Sr5Bi2OSe (P4/mmm, no. 123) | PBEsol | average volume per atom: 31.3 A^3/atom